Computed values

| compound | space group | case | method | remark | phonon frequency (below which 50% of the heat is carried) [THz] | phonon mean free path (below which 50% of the heat is carried) [nm] |
|---|---|---|---|---|---|---|
| C | Fd-3m | substitutional magnesium, RTA at 300 K, 1×10^20 uncharged defects per cm³, each with 2 unpaired electrons | PBEsol (partly with r2SCAN force constants) + T-matrix and Boltzmann transport | the same calculation in r2SCAN missed its lab check; leaves out scattering by the defect's spin or reorientation; rough, as its spin state depends on the k-points; sensitive to a small gap between the defect's levels | 14 | 63 |
| BN | F-43m | interstitial aluminum, defect charge +1, conc. 1E20 cm-3, temp. 300 K, relaxation-time approx., w/o free-carrier scattering | r2SCAN + T-matrix and Boltzmann transport | this method missed its lab check on dopants that give free carriers; the defect's scattering is probably a little low | 8.5 | 76 |
| zincblende Ge0.5Si0.5 | - | interstitial phosphorus, ordered model, q = -1, n_def = 1×10²⁰ cm⁻³, T = 300 K, BTE-RTA without phonon-carrier scattering | r2SCAN + T-matrix and Boltzmann transport | this method missed its lab check on dopants that give free carriers; the real, disordered material conducts heat much less well | 2.3 | 89 |
| beta-Si3N4 | P63/m | interstitial Au, charge +1, no free-carrier scattering, 1e20 defects/cm³, 300 K, relaxation-time approximation | r2SCAN + T-matrix and Boltzmann transport | this method missed its lab check on dopants that give free carriers; the defect's scattering is probably a little low; this method makes the pure crystal's conductivity far too high | 6.5 | 100 |
| rutile SnO2 | - | chromium dopant on a tin site, RTA at 300 K, 1×10^20 uncharged defects per cm³, each with 2 unpaired electrons | PBEsol (partly with r2SCAN force constants) + T-matrix and Boltzmann transport | the same calculation in r2SCAN missed its lab check; leaves out scattering by the defect's spin or reorientation; sensitive to a small gap between the defect's levels | 2.7 | 63 |
| c-In2O3 | - | molybdenum dopant on an indium site, In site of C2 symmetry, q = +2, 1 unpaired e⁻, no free-carrier scattering, n_d = 1×10²⁰ cm⁻³, T = 300 K, RTA | r2SCAN + T-matrix and Boltzmann transport | this method missed its lab check on dopants that give free carriers; the defect's scattering is probably a little low; leaves out scattering by the defect's spin or reorientation | 1.4 | 130 |
| wurtzite InN | - | yttrium dopant on an indium site, BTE-RTA at 300 K, neutral defect density of 1e20 cm^-3 | HSE06 (partly with r2SCAN force constants) + T-matrix and Boltzmann transport | the same calculation in r2SCAN missed its lab check | 2.2 | 220 |
| 4H-SiC | - | silver dopant on a silicon site, 4H polytype, hexagonal Si site, charge state -1, 2 unpaired electrons, free-carrier scattering neglected, defect concentration 1×10²⁰ cm⁻³, T = 300 K, RTA | HSE06 (partly with r2SCAN force constants) + T-matrix and Boltzmann transport | the same calculation in r2SCAN missed its lab check on dopants that give free carriers; the defect's scattering is probably a little low; leaves out scattering by the defect's spin or reorientation; may not be converged in the phonon mesh; rough, as its electronic state depends on the k-points; the force constants are rough | 2.1 | 1100 |
| α-Ga2O3 | R-3c | interstitial F, charge -1, no free-carrier scattering, 1e20 defects/cm³, 300 K, relaxation-time approximation | HSE06 (partly with r2SCAN force constants) + T-matrix and Boltzmann transport | the same calculation in r2SCAN missed its lab check on dopants that give free carriers; the defect's scattering is probably a little low | 2.5 | 60 |
| cubic BAs | F-43m | interstitial Co, charge +1, 2 unpaired electrons, no free-carrier scattering, 1e20 defects/cm³, 300 K, relaxation-time approximation | PBEsol (partly with r2SCAN force constants) + T-matrix and Boltzmann transport | the same calculation in r2SCAN missed its lab check on dopants that give free carriers; leaves out scattering by the defect's spin or reorientation; from a small supercell, whose images affect the defect strongly | 2.5 | 480 |
| ZnInGaO4 (zinc indium gallium oxide) | R3m | lead dopant on a zinc site, ordered model, q = +2, n_def = 1×10²⁰ cm⁻³, T = 300 K, BTE-RTA without phonon-carrier scattering | HSE06 (partly with r2SCAN force constants) + T-matrix and Boltzmann transport | the same calculation in r2SCAN missed its lab check on dopants that give free carriers; the defect's scattering is probably a little low; the real, disordered material conducts heat much less well | 1.3 | 200 |
| wurtzite BeO | P63mc | B on O's site, charge -3, no free-carrier scattering, 1e20 defects/cm³, 300 K, relaxation-time approximation | r2SCAN + T-matrix and Boltzmann transport | this method missed its lab check on dopants that give free carriers; the defect's scattering is probably a little low | 5.7 | 80 |
| zincblende GaAs | F-43m | interstitial phosphorus, defect charge -1, conc. 1E20 cm-3, temp. 300 K, relaxation-time approx., w/o free-carrier scattering | r2SCAN + T-matrix and Boltzmann transport | this method missed its lab check on dopants that give free carriers; the defect's scattering is probably a little low | 1.7 | 68 |
| wurtzite AlN | - | chromium dopant on an aluminum site, RTA at 300 K, 1×10^20 uncharged defects per cm³, each with 3 unpaired electrons | PBEsol (partly with r2SCAN force constants) + T-matrix and Boltzmann transport | the same calculation in r2SCAN missed its lab check; leaves out scattering by the defect's spin or reorientation; from a small supercell, whose images affect the defect strongly; the force constants are rough; sensitive to a small gap between the defect's levels | 6.3 | 66 |